1. hydroxylated monoclinic HfO₂(1̄11) surface (2.3 terminal OH/nm², 2.3 bridging OH/nm²), surface Hf atom (bonded to 6 O, and to O of the adsorbate; 1.8 Å below the adsorbate-free surface's top heavy atom) beside intact adsorbed SiMe3(OH), coverage 0.76 per nm²: r2SCAN on r2SCAN+rVV10 geometries ground-state Bader charge of Hf 2.68 e, final-state Bader charge of Hf, including the core-hole charge 2.82 e
2. interstitial O in amorphous In-Ga-Zn oxide (In:Ga:Zn = 3:1:2), at a site where it rests at charge 0 as a peroxide ion, with O bonded to Zn at 1.93 Å, In at 2.44 Å, and O bonded to In at 2.27 Å, In at 2.31 Å, In at 2.32 Å, Fermi level at the conduction band minimum, against ½O2: HISS (remark: a learned potential made the glass; not checked against measurements, and a related check on crystals missed; a single hole may be bound too weakly; one site in one model; includes a lasting rearrangement of the glass; a lower form of another sort isn't counted) E_form, charge state -1 0.08 eV
3. an extra Co atom in amorphous GeO2, charge +3, Fermi level at mid-gap, mean over cells' lowest sites: r2SCAN (remark: not checked against measurements; a learned potential made the glass) solution energy relative to bulk Co 2.60 eV, insertion energy relative to an isolated Co atom -2.03 eV
4. Si₀.₅Ge₀.₅(100)-p(2×2) (clean, asymmetric-dimer model), surface Ge atom (bonded to Si and 2 Ge, and to O of the adsorbate; 3.3 Å below the adsorbate-free surface's top heavy atom) beside reacted O2 (split into O (on Si) and O (on Ge and Si)), coverage 0.82 per nm²: r2SCAN+rVV10 (remark: one random arrangement of the alloy; other products may be lower) bond length d(Ge-Si) 2.37 angstrom, Ge-Ge bond length (min) 2.45 angstrom, largest bond length d(Ge–Ge) 2.47 angstrom, Ge(surface)-O(adsorbate) bond distance 1.91 angstrom